Simulation summary

crystal & symmetry & system & method & result \\
\hline
K2TiCl5 & P4/mmm & - & PBEsol+DMFT & largest lasting moment of a d shell in the paramagnet 0.983 μB; largest instantaneous moment of a d shell 1.404 μB \\
La2Pt2CuAuZn4 & No. 11 & 2/2 superlattice & r²SCAN & density of states within about 0.4 eV of the Fermi level 0.528 states/eV per atom \\